First-principles data

crystal; case; functional; remark; result
unsupported (101) nanosheet comprising 6 cationic layers of t-Hf0.5Zr0.5O2 (P42/nmc); indexed on a 3.6 × 3.6 × 5.2 Å cell, Hf/Zr in alternating planes, bare, 2 Lu_Hf + 1 V_O per 45 Å² cell, dopants in the middle layers; r²SCAN+rVV10; "not checked against measurements; the doped film is only metastable; the k-mesh can miss a band edge; 4f levels left out"; "ionization potential (IP) at the face with the higher vacuum level 7.15 eV; ionisation energy on the lower-vacuum-level side 6.72 eV; electron affinity χ on the side with the higher vacuum level 2.93 eV; electron affinity (E_vac − E_C), lower-E_vac surface 2.50 eV; calculated bandgap (counting any surface states) 4.2 eV"
substrate-free ZrO2 film with a thickness of 6 cation layers, cut parallel to the (111) plane of the polar Pca21 crystal; polar axis along c, 1×2 cell of 92 Å² with 2 Al on Zr sites in the middle layers, 1 O vacancy, and 2 each of OH⁻ added on the positive face and H⁺ on the negative face; r²SCAN+rVV10; "not checked against measurements; sensitive to the arrangement of H; the k-mesh can miss a band edge"; "ionisation energy of the positively polarised face 6.47 eV; ionization potential (IP) of the negative polar face 6.07 eV; depth of the conduction band minimum below the vacuum level of the positive polar face 2.44 eV; χ (P⁻ surface) 2.04 eV; calculated bandgap (counting any surface states) 4.0 eV"
a free-standing (101) film of 6 cation layers cut from tetragonal (P42/nmc) Hf0.5Zr0.5O2; indexed on a 3.6 × 3.6 × 5.2 Å cell, Hf and Zr in alternate planes, bare, doped with 1 Ba for Hf and 1 O vacancy per 45 Å² cell, dopants in the middle layers; one-shot HSE06 on r²SCAN+rVV10 orbitals and geometries; "not checked against measurements; includes the doped film's leaving its phase; the k-mesh can miss a band edge"; "ionization potential (IP) at the face with the higher vacuum level 7.60 eV; ionisation energy on the lower-vacuum-level side 7.22 eV; electron affinity χ on the side with the higher vacuum level 2.32 eV; electron affinity (E_vac − E_C), lower-E_vac surface 1.93 eV; calculated bandgap (counting any surface states) 5.3 eV"
unsupported (110) nanosheet comprising 6 cationic layers of t-ZrO2 (P42/nmc); Miller indices referred to a 3.6 × 3.6 × 5.2 Å cell, 1 HCl adsorbed per 26 Å² surface cell on each side; r²SCAN+rVV10; "the same calculation in HSE06 missed its lab check; it may have no barrier to the lower form; sensitive to the arrangement of H; only metastable; the k-mesh can miss a band edge"; "ionization energy (IE) from the bulk VBM to the higher of the two faces' vacuum levels 7.91 eV; bulk-based ionization potential (IP) of the surface with lower E_vac 7.78 eV"
a free-standing (100) film of 6 cation layers cut from β (C2/m) Ga2O3; indexed on a 12.2 × 3.0 × 5.8 Å cell, 2×1 cell, bare, doped with 1 Si for Ga and 1 N for O per 35 Å² cell, dopants in the middle layers; one-shot HSE06 on r²SCAN+rVV10 orbitals and geometries; "not checked against measurements; the k-mesh can miss a band edge"; "ionization potential (IP) at the face with the higher vacuum level 7.88 eV; ionisation energy on the lower-vacuum-level side 7.18 eV; electron affinity χ on the side with the higher vacuum level 4.69 eV; electron affinity (E_vac − E_C), lower-E_vac surface 3.99 eV; calculated bandgap (counting any surface states) 3.2 eV"
unsupported (0001) nanosheet of 7 cation layers taken from the wurtzite polymorph of AlN (P6_3mc); 2×2 slab, 3 OH⁻ on the positive face and 3 H⁺ on the negative face, 1 Lu on the Al sublattice per 33 Å² cell, in the outermost cation layer next to the H⁺-covered face; one-shot HSE06 on r²SCAN+rVV10 orbitals and geometries; "not checked against measurements; sensitive to the arrangement of H; the k-mesh can miss a band edge; 4f levels left out"; "ionisation energy of the positively polarised face 6.02 eV; ionization potential (IP) of the negative polar face 4.46 eV; depth of the conduction band minimum below the vacuum level of the positive polar face 2.44 eV; χ (P⁻ surface) 0.87 eV; calculated bandgap (counting any surface states) 3.6 eV"
freestanding Hf0.5Zr0.5O2 membrane with (100) faces and 6 cation layers, derived from the centrosymmetric Pbcn polymorph; indexed with a = 4.9 Å, b = 5.7 Å, c = 5.2 Å, Hf and Zr on alternating planes, each surface with 1 NH in place of O per 30 Å²; r²SCAN+rVV10; "the same calculation in HSE06 missed its lab check; it may have no barrier to the lower form; sensitive to the arrangement of H; only metastable; the k-mesh can miss a band edge"; ionisation energy I from bulk E_v (mean of top and bottom faces) 6.80 eV
substrate-free Hf0.5Zr0.5O2 film with a thickness of 6 cation layers, cut parallel to the (100) plane of the polar Pca21 crystal; polarization along c, Hf and Zr in alternating planes, 1×2 cell, clean surfaces, 1 Zn substituting for Hf and 1 O vacancy per 51 Å² cell, dopants in the central layers; one-shot HSE06 on r²SCAN+rVV10 orbitals and geometries; "not checked against measurements; the doped film is only metastable; the k-mesh can miss a band edge"; "vacuum level minus VBM at the face whose vacuum level was higher before doping 8.37 eV; ionization potential, face with the lower vacuum level before doping 8.11 eV; electron affinity at the face with the higher vacuum level before doping 3.32 eV; electron affinity at the face with the lower pre-doping vacuum level 3.06 eV; calculated bandgap (counting any surface states) 5.0 eV"
substrate-free Hf0.5Zr0.5O2 film with a thickness of 6 cation layers, cut parallel to the (111) plane of the polar Pca21 crystal; polar axis c, Hf and Zr in alternate planes, with 1 × (OH⁻ added on the positive face and H⁺ added on the negative face), doped with 2 Gd for Hf and 1 O vacancy per 45 Å² cell, dopants in the middle layers; r²SCAN+rVV10; "not checked against measurements; the doped film is only metastable; sensitive to the arrangement of H; the k-mesh can miss a band edge; 4f levels left out"; "ionisation energy of the positively polarised face 6.58 eV; ionization potential (IP) of the negative polar face 5.57 eV; depth of the conduction band minimum below the vacuum level of the positive polar face 2.84 eV; χ (P⁻ surface) 1.83 eV; calculated bandgap (counting any surface states) 3.7 eV"
5-cation-layer unsupported (011) slab of polar Pmn2_1 HfO2; indexed with a = 3.4 Å, b = 5.1 Å, c = 3.8 Å, 2 × (O → NH) per 43 Å² on each surface; one-shot HSE06 on r²SCAN+rVV10 orbitals and geometries; "this method missed its lab check; it may have no barrier to the lower form; sensitive to the arrangement of H; only metastable; the k-mesh can miss a band edge"; "ionization energy from the bulk VBM at the positive polar surface 6.45 eV; IP (bulk VBM, P⁻ surface) 8.62 eV"
a free-standing (001) film of 6 cation layers cut from antipolar orthorhombic (Pbca) HfO2; indexed on a 10.0 × 5.2 × 5.0 Å cell, bare, doped with 1 Si for Hf per 52 Å² cell, dopants in the middle layers; one-shot HSE06 on r²SCAN+rVV10 orbitals and geometries; "not checked against measurements; the k-mesh can miss a band edge"; "ionization potential (IP) at the face with the higher vacuum level 7.93 eV; ionisation energy on the lower-vacuum-level side 7.84 eV; electron affinity χ on the side with the higher vacuum level 2.69 eV; electron affinity (E_vac − E_C), lower-E_vac surface 2.61 eV; calculated bandgap (counting any surface states) 5.2 eV"
unsupported (101) nanosheet comprising 6 cationic layers of t-HfO2 (P42/nmc); indexed on a 3.6 × 3.6 × 5.2 Å cell, 2 H2O adsorbed on each face, 2 La substituting for Hf and 1 O vacancy per 45 Å² cell, dopants in the central layers; r²SCAN+rVV10; "not checked against measurements; the doped film is only metastable; sensitive to the arrangement of H; the k-mesh can miss a band edge"; "vacuum level minus VBM at the face whose vacuum level was higher before doping 6.37 eV; ionization potential, face with the lower vacuum level before doping 6.93 eV; electron affinity at the face with the higher vacuum level before doping 2.18 eV; electron affinity at the face with the lower pre-doping vacuum level 2.74 eV; calculated bandgap (counting any surface states) 4.2 eV"